Computed values

Mg + In system (two neutral atoms in free space), positive sign corresponds to δ+ on In, lowest electronic state obtained; scalar-relativistic r²SCAN; electric dipole moment at an internuclear distance of 0.5 Å: 1.10 D; electric dipole moment at an internuclear distance of 0.6 Å: 2.04 D; electric dipole moment at an internuclear distance of 0.7 Å: 1.81 D; electric dipole moment at an internuclear distance of 0.8 Å: -1.53 D; electric dipole moment at an internuclear distance of 0.9 Å: -1.10 D; electric dipole moment at an internuclear distance of 1 Å: -0.74 D
adsorbed Ru cluster of size n = 2 on Cu(111), most stable structure located, not reacted with the substrate; r²SCAN+rVV10 (remark: this method missed its lab check); Eb = [n E_adatom/slab − E_cluster/slab − (n − 1) E_slab]/n: 0.68 eV; energy cost of splitting off one atom as an isolated adatom: 1.36 eV; formation energy per atom with respect to bulk metal: 2.54 eV; Eb = (E_slab + n E_atom − E_cluster/slab)/n: 4.13 eV
chlorine abstraction from CpTiCl3* by Al(CH3)2Cl* to yield CpTiCl2* and Al(CH3)2Cl2* on the Al-terminated (110) surface of γ-TiAl; harmonic transition-state theory on optB88-vdW//rev-vdW-DF2 (remark: the same calculation in rev-vdW-DF2 missed its lab check on barriers; the program warned about an electronic state; a lower minimum lies just before the saddle; only an estimate, as no saddle converged; further bonds break past the saddle); log10 of the forward rate constant in site⁻¹ s⁻¹ at 200 °C and unit coverages: 9.1; log10 of the forward rate constant in site⁻¹ s⁻¹ at 300 °C and unit coverages: 9.4; log10 of the forward rate constant in site⁻¹ s⁻¹ at 400 °C and unit coverages: 9.7
cleavage of the SiCl3SiClSiCl3–Cl bond in gas-phase Si3Cl8, parent molecule: octachlorotrisilane; PBE0-D3(BJ)//ωB97X-D3(BJ) (remark: not checked against measurements); bond cleavage energy at 0 K: 4.38 eV